Calculated properties

According to SevenNet-l3i5+D3(BJ) (machine-learned potential), ordered Mg0.5Zn0.5O (No. 15) has a configurational energy (C2/m ordering taken as zero) of -0.098 meV atom⁻¹.

According to SCAN, Sr2HfZrO6 (Pmna) (remark: doubtful: it includes the strain energy of another functional's geometry) has a configurational energy (C2/m ordering taken as zero) of 0.998 meV atom⁻¹.